ωB97M-V without VV10//ωB97X-D3(BJ) predicts that gaseous Mg(tBu)2 (name: bis(tert-butyl)magnesium) has a dipole moment of 0.01 D. RPBE on r2SCAN geometries predicts that Sb on Mo's site in MoSi2 (I4/mmm) (remark: not checked against measurements; may not be converged with the cell's size) has a solution energy (against bulk Sb and bulk Mo) of 6.84 eV. DFT-r2SCAN gives W substituting for Ru at the coincidence interface of RuAl(110) with N-terminated TiN(111) (substituting for Ru 0.9 Å from the interface plane, one solute atom per 1.64 nm², matched at 13:21 surface cells, rotated by 11.3°, TiN strained by 1.7% and -1.2%) (remark: not checked against measurements; an idealized interface, with no sites tried inside the TiN) a segregation energy from a substitutional site in bulk RuAl (negative if bound) of -0.67 eV. DFT-r2SCAN gives interstitial H (charge +1) in amorphous phase of In-Ga-Zn-O with 2:1:2 cation stoichiometry (remark: not checked against measurements; a learned potential made the glass; with the core hole its sign may differ; some sites aren't minima in HSE06; some sites include a lasting rearrangement of the glass) a scatter (1σ) of the initial-state O 1s binding-energy shift (among 28 sites, each averaged over the O other than a hydroxyl's within 4 Å of the defect, relative to the same atoms without it) of 0.09 eV. r2SCAN ΔSCF on r2SCAN+rVV10 geometries gives a Cl atom (bonded to Ge of the surface) of reacted Si2Cl6 (split into Cl5Si2 (on Ge) and Cl (on Ge)) on clean Ge(100)-p(2×2) surface with asymmetric dimers (surface coverage 0.78 nm⁻²) (remark: its lab check passed, but had no case like this; other products may be lower) a core-level Cl 2p3/2 binding energy (from the vacuum level of the adsorbate-free surface, calibrated to one measured line) of 203.11 eV. rev-vdW-DF2 gives CHOH adsorbed on Rh(111) precovered with 1.3 hfac per nm² (1.57 nm² cell, hfac: hexafluoroacetylacetonate) a shortest bond from adsorbate C to surface Rh of 2.02 Å, a shortest bond from adsorbate O to surface Rh of 2.19 Å, a C-H bond length within the adsorbate of 1.10 Å, a C-O bond length within the adsorbate of 1.43 Å and a O-H bond length within the adsorbate of 1.00 Å. RPBE//rev-vdW-DF2 predicts that Al(C2H5)3 adsorbed on Al-terminated Al3Ta(110) precovered with 7.2 CH3 per nm² (1.4 nm² cell) (remark: the same calculation in rev-vdW-DF2 missed its lab check on clean surfaces; it may split as it lands; an adsorbed state may be short-lived; the layer has a lower arrangement that the search missed; it binds differently on the clean surface) has a change in adsorption energy from the clean surface (positive if weaker) of 0.47 eV. RPBE//r2SCAN+rVV10 gives β-Si3N4(10-10) (bare starting surface) after loss of 1.5 N/nm² and uptake of 3 Br per N lost (1.32 nm² surface cell) (remark: a rebuilt layer, which a real surface needn't reach) a shift of the vacuum level from the unmodified surface (against the potential deep in the slab) of -0.07 eV. r2SCAN+rVV10 gives a vanadium substitutional on Ga in ordered Ga0.5Al0.5Sb (P-4m2, no. 115) (alloy with an ordered atomic arrangement) a unpaired electrons (charge 0) of 2, a unpaired electrons (charge -1) of 3, a local moment on the V atom (charge 0, in its PAW sphere) of 2.15 μB and a local moment on the V atom (charge -1, in its PAW sphere) of 2.47 μB. r2SCAN ΔSCF on r2SCAN+rVV10 geometries gives a surface Cu atom (bonded to 9 Cu, and to N of the adsorbate; 0.1 Å above the adsorbate-free surface's top heavy atom) beside intact adsorbed SiH2(NMe2)2 on uncovered (111) face of copper (surface coverage 1.14 nm⁻²) (remark: its lab check passed, but had no case like this) a core-level Cu 2p3/2 binding energy (from the Fermi level, calibrated to one measured line) of 932.58 eV, a core-level Cu 2p3/2 binding-energy shift (relative to the substrate's own line) of -0.22 eV, an initial-state part of the Cu 2p3/2 shift (relative to the substrate's own line) of -0.24 eV and a final-state (screening) part of the Cu 2p3/2 shift (relative to the substrate's own line) of 0.02 eV. DFT-r2SCAN gives an O atom (bonded to 3 In; 2.63 Å from the defect) at an O vacancy with one H 2.7 Å away (charge -1; as H on metal; the missing O was bonded to 2 In and 1 Zn; the metals nearest to the vacant site are Zn at 1.7 Å, In at 1.7 Å, In at 2.3 Å, Zn at 3.2 Å and In at 3.3 Å) in underdense amorphous InGaZnO4 of density 5.53 g/cm³ (remark: such values missed their lab check; a learned potential made the glass; metals trap two of the electrons, and in HSE06 such forms are almost never as stable as charge +1; the sign means little, as η is near 1) a quadrupole coupling C_Q of ¹⁷O of 3.41 MHz and a field-gradient asymmetry η of 0.92. ωB97M-V/C-PCM//B3LYP-D4 predicts that the aqueous cleavage of the Sc-N bond of ScCl2(H2O)-NHSc(OH)2(H2O) (a cluster model of ScN) by H3PO4 (3 further explicit waters, etchant at 1 mol/L, a path on which the metal first binds the new group) (remark: this method missed its lab check; rough, as its top isn't a saddle; the metal has fewer neighbors than in many solids, so may react far more easily than its film; the metal may hold too few waters; ωB97M-V's barriers on metals are below measured ones; forms with a further bridge, which can be much lower, were left out) has a Gibbs energy barrier at 25 °C (largest rise from the reactants or any minimum reached first, even off the path) of 75.3 kJ/mol and a log10 of the Eyring rate per bond in s⁻¹ (25 °C, 1 mol/L of etchant) of -0.4. rev-vdW-DF2 predicts that a bilayer of GaSe-type GaInSe2 (Se-Ga-In-Se from the bottom) on GaSe-type GaInSe2 (Se-In-Ga-Se from the bottom) in AbbA BaaB stacking (stacking notation starts at the bottom, capitals mark anions) (remark: not checked against measurements; sensitive to the choice of valence shells) has an interlayer spacing between the facing atomic planes of 3.196 Å. DD-PBE0 on HSE06 geometries gives a Hg substitutional on Mg in B1 magnesia (charge +2, spin 1, about Oh symmetry, nucleus: O with 5 Mg at 2.13 to 2.16 Å and 1 Hg at 2.15 Å, 2.15 Å from the atom with the most spin, mean of 6 alike) an isotropic ¹⁷O hyperfine coupling a of -20.5 MHz, an axial ¹⁷O hyperfine coupling b (A∥ = a + 2b) of -21.9 MHz, a quadrupole coupling eQVzz/h of ¹⁷O of -7.45 MHz and a net spin on the atom (in its Voronoi cell) of 0.249 electrons. ωB97M-V/C-PCM//B3LYP-D4 predicts that the aqueous cleavage of the Si-H bond of Si(OSiH3)(SiH3)2-H (a cluster model of silicon's native oxide) by HF with H3O⁺ (associative mechanism, 3 additional explicit waters, preformed etchant complex at 1 mol/L) (remark: this method missed its lab check; the change with temperature is unreliable) has a log10 of the Eyring rate per bond in s⁻¹ (80 °C, 1 mol/L of preassociated etchant) of -3.3. HSE06 on r2SCAN geometries predicts that an O atom (bonded to 2 Ga and 1 Zn; 3.09 Å from the defect) at an O vacancy (charge 0; the missing O was bonded to 2 Ga and 2 Zn; nearest metals Ga at 1.6 Å, Ga at 1.8 Å, Zn at 2.5 Å, Zn at 2.6 Å and Zn at 2.8 Å) in non-crystalline Ga-Zn oxide of metal composition Ga:Zn = 2:1 (remark: such values missed their lab check; a learned potential made the glass) has a quadrupole coupling C_Q of ¹⁷O of 5.92 MHz. DFT-PBEsol predicts that Zr migration by the interstitial mechanism in theta-Al2O3 (C2/m) (path: the lowest for long-range travel along one line, charge +2) (remark: a rival form or path lies close; not checked against measurements) has a migration volume (positive if pressure raises the barrier) of -1.8 Å³, a slope of the migration barrier with tensile biaxial strain in the (001) plane of 201 meV/% and a slope of the migration barrier with tensile strain under uniaxial stress along [100] of 27 meV/%. transition-state theory with Eckart tunneling on PW6B95-D3(BJ)//ωB97X-D3(BJ) predicts that the formation of CrO2Cl and CH3Cl from CrO2Cl2 and CH3 via gas-phase abstraction (remark: not checked against measurements) has a log10 of the rate constant in cm³ molecule⁻¹ s⁻¹ (100 °C, high-pressure limit) of -10.8, a log10 of the rate constant in cm³ molecule⁻¹ s⁻¹ (200 °C, high-pressure limit) of -11.1, a log10 of the rate constant in cm³ molecule⁻¹ s⁻¹ (300 °C, high-pressure limit) of -11.2 and a log10 of the rate constant in cm³ molecule⁻¹ s⁻¹ (400 °C, high-pressure limit) of -11.3. rev-vdW-DF2//r2SCAN+rVV10 gives initially adsorbate-free hexagonal La2O3(0001) bearing 7.5 adsorbed HCl per nm² (1.20 nm² surface cell) (remark: a rebuilt layer, which a real surface needn't reach) a shift of the vacuum level from the unmodified surface (against the potential deep in the slab) of 0.67 eV. r2SCAN+rVV10 gives one zirconium atom on an unsupported 1T-TiS2 monolayer with two sulfur vacancies, one on each side, at the closest possible distance (remark: this method missed its lab check; the empty opening is metastable) an energy relative to the free atom (at the transition state for passing through) of -5.32 eV, an energy relative to bulk Zr (at the transition state for passing through) of 0.64 eV and an energy relative to an adatom on the pristine sheet (at the transition state for passing through) of 1.06 eV. RPBE//rev-vdW-DF2 predicts that Mo(C6H6)2 adsorbed on the Mo(110) surface precovered with 9.1 × 10^14 CO/cm² (surface cell area 1.75 nm²) (remark: the same calculation in rev-vdW-DF2 missed its lab check on clean surfaces; the program warned about an electronic state) has an adsorption energy (negative if bound) of 0.72 eV and a change in adsorption energy from the clean surface (positive if weaker) of 0.87 eV. DFT-PBEsol gives HfO2 (polar orthorhombic, No. 29) doped with Mg and W on 3.12% and 3.12% of the cation sites respectively (zero stress, single Hf30MgWO64 SQS, homogeneous polarization switching via the tetragonal phase) (remark: not checked against measurements; the tetragonal structure is no minimum here, so the path may pass by others) a switching barrier of 70.0 meV per formula unit, an energy of the reversed state relative to the start, with the dopants left in place of -1.0 meV per formula unit and a spontaneous polarization (half the charge switched along c) of 53.7 μC/cm². DFT-r2SCAN predicts that an O atom (bonded to 4 Zn at 1.90 to 2.05 Å) in non-crystalline In-Zn oxide of metal composition In:Zn = 1:3 (undefected host, quenched structure no. 5) (remark: such values missed their lab check; a learned potential made the glass) has a quadrupole coupling C_Q of ¹⁷O of -1.47 MHz and a field-gradient asymmetry η of 0.21. r2SCAN ΔSCF on r2SCAN+rVV10 geometries predicts that a surface O atom (bonded to Hf, and to Mo of the adsorbate; 0.7 Å above the adsorbate-free surface's top heavy atom) beside reacted MoF6 (split into F5Mo (on O) and F (on Hf)) on aminated monoclinic HfO2(001), with 3.8 bridging NH2 and 3.8 bridging OH per nm² (coverage 0.95 per nm²) (remark: its lab check passed, but had no case like this; the surface is metastable, as it has a lower form; other products may be lower; less sure, as electrons probably drifted into a level that the hole pulls down) has a core-level O 1s binding energy (from the vacuum level of the adsorbate-free surface, calibrated to one measured line) of 535.85 eV, a core-level O 1s binding-energy shift (relative to the substrate's own line) of 1.14 eV and a final-state (screening) part of the O 1s shift (relative to the substrate's own line) of -0.05 eV. DD-PBE0 on HSE06 geometries gives a Pt substitutional on Ga in cubic gallium(III) arsenide (charge -2, spin 1/2, about Cs symmetry, nucleus: Pt with 4 As at 2.41 to 2.42 Å, part of the defect and with the most spin) a net spin on the atom (in its Voronoi cell) of 0.376 electrons. a mean-field microkinetic model on RPBE//rev-vdW-DF2 (worse than guessing on published processes) predicts that HfBr4/(CH3)3CNH2 thermal ALD of HfN (HfBr4 dosed first) on Hf/N-terminated HfN(100) (doses: 10 Pa for 2 s then 100 Pa for 10 s, with 5 s purges) (remark: this model missed its lab check; the model lacks some of a nitride's states, so a lack of growth may be false; no growth of HfN; that may be false, as this functional puts deposition too far uphill) has a net Hf growth per cycle (400 °C) of 0.00 atoms/nm² and a net N growth per cycle (400 °C) of 0.00 atoms/nm². HISS gives Sb on Hf's site in HfZrO4 (Pc) (net spin 1 μB at charge -2 and 0 μB at charge -3, in a metastable form at charge -2) (remark: one charge is never the lowest (negative U); the same atoms are lower as another defect; this method missed its lab check) a transition level above valence band (-2/-3) of 5.11 eV and a transition level below conduction band (-2/-3) of 1.39 eV. PBEsol on r2SCAN geometries gives La on Zr's site in amorphous ZrB2 (mean over sites) (remark: not checked against measurements; a learned potential made the glass) a substitution energy (against bulk La and bulk Zr) of 1.93 eV. r2SCAN ΔSCF gives an O atom (neighbours Ga at 1.85 Å (which has 4 O), Zn at 1.94 Å (4 O), In at 2.24 Å (5 O); 2.51 Å from the defect) at an O vacancy with one H 2.8 Å away (charge -1; as H on metal; the missing O was bonded to 4 In; the metals nearest to the vacant site are In at 1.7 Å, In at 2.0 Å, In at 2.2 Å, In at 2.4 Å and Ga at 3.4 Å) in amorphous phase of In-Ga-Zn-O with 3:2:1 cation stoichiometry (remark: not checked against measurements; a learned potential made the glass; it may ionize in a larger cell; metals trap two of the electrons, and in HSE06 such forms are almost never as stable as charge +1; without the cell's charged background, about 0.2 eV higher per unit of positive charge) a core-level O 1s binding-energy shift (relative to its element's mean in the defect-free film) of -0.46 eV. r2SCAN+rVV10 on rescaled r2SCAN geometries predicts that F trapped at a vacancy in Nb (Im-3m) (F next to 5 Nb) (remark: not checked against measurements) has a binding energy of interstitial F to the vacancy (positive if they attract, without zero-point energy) of 1.68 eV and a binding energy of interstitial F to the vacancy (positive if they attract, with zero-point energy from r2SCAN) of 1.69 eV. HISS predicts that W on Al's site in wurtzite AlN (P63mc) (net spin 3 μB at charge 0 and 4 μB at charge -1) (remark: the spin is unsure; this method missed its lab check) has a transition level above valence band (0/-1) of 5.07 eV and a transition level below conduction band (0/-1) of 1.55 eV. DFT-r2SCAN gives F-doped amorphous In-Zn-O (one F_O, In:Zn = 1:2) (where the host O had one 1.99 Å bond to Zn and three bonds to In of 2.17, 2.19 and 2.35 Å) (remark: a learned potential made the glass; not checked against measurements; one site in one model) a Fermi level, counted upwards from the conduction band minimum, at which the ion takes two electrons and parts into a neutral O vacancy and a distant ion (charge +1) of 1.41 eV.